We ran PBEsol ΔSCF on HSE06 geometries on an O atom (bonded to 3 Hf at 1.99 to 2.07 Å; 3.7 Å from the defect's centre; 3.3 Å into the amorphous HfO2 from the other interface) at an O vacancy (charge 0; 5.5 Å into the amorphous HfO2 from the interface) in a stack of amorphous HfO2 on amorphous SiO2 (remark: atoms' shifts narrowly missed their lab check; one small model of the interface) and found that its O 1s CLS vs. the same atom with the defect absent is -0.02 eV, its initial-state contribution to the O 1s core-level shift relative to the same atom without the defect is 0.06 eV and its final-state (screening) contribution to the O 1s binding energy shift relative to the same atom in the defect-free structure is -0.08 eV.
We ran r2SCAN ΔSCF on the complex formed by Zr incorporated on the Hf sublattice and W incorporated on the Hf sublattice in monoclinic hafnia (P2₁/c) (charge +2, atom: O with 1 W at 1.87 Å, 1 Hf at 2.20 Å and 1 Zr at 2.28 Å, 1.9 Å from the defect) (remark: such values missed their lab check) and found that its O 1s XPS chemical shift vs. the equivalent site in the defect-free crystal is 1.34 eV, its ΔEB(O 1s) relative to the perfect-crystal O site average is 1.10 eV, its O 1s BE shift due to initial-state effects, relative to the same lattice site in the pristine bulk is 1.77 eV and its ΔEB(O 1s) due to final-state effects (vs. the same site in the pristine host) is -0.43 eV.
We ran r2SCAN ΔSCF on an O atom (of a hydroxyl; neighbours Ga at 1.91 Å (which has 5 O), Ga at 1.98 Å (6 O); H at 0.968 Å; 0.97 Å from the defect) at interstitial H (charge -1; as a hydroxyl; nearest metals Ga at 2.4 Å, Ga at 2.6 Å, Ga at 2.8 Å, Ga at 2.8 Å and Ga at 2.9 Å) in amorphous Ga₂O₃ (a-Ga₂O₃) (remark: a learned potential made the glass; metals trap two of the electrons; without the cell's charged background, about 0.2 eV higher per unit of positive charge) and found that its ΔEB(O 1s) with respect to the pristine-film O average is 1.25 eV.
When a surface O atom (bonded to H and 2 La, and to Zr of the adsorbate; level with the adsorbate-free surface's top heavy atom) beside the adsorbed product of the step O-Zr(NMe2)3* + H2O → O-Zr(NMe2)2(OH)* + HNMe2 (earlier: Zr(NMe2)4 binds at O-H and loses NMe2 as HNMe2) on La₂O₃(0001) (hexagonal, hydroxylated, 10.0 OH/nm²) (coverage 0.83 per nm²) is calculated with PBEsol ΔSCF on r2SCAN+rVV10 geometries (remark: its lab check passed, but had no case like this; one of several forms of this termination; the surface is metastable, as it has a lower form; the substrate's O line converged slowly; the product may have lower forms; a little less sure, as it converged slowly), the EB(O 1s) − EB(substrate O 1s) is 2.37 eV.